{"compound": "CsTbGeS4", "space_group": "P21", "method": "r2SCAN+rVV10", "remark": "4f levels left out", "calculated E_g (direct) [eV]": 2.94}
{"compound": "monoclinic Mg₃Rh₂Zn₄", "space_group": "#12", "method": "DFT-r2SCAN", "interband imaginary permittivity ε″ at 0.5 eV": 49, "interband imaginary permittivity ε″ at 0.75 eV": 45, "interband imaginary permittivity ε″ at 1 eV": 29, "interband imaginary permittivity ε″ at 1.25 eV": 23, "interband imaginary permittivity ε″ at 1.5 eV": 21, "interband imaginary permittivity ε″ at 2 eV": 17}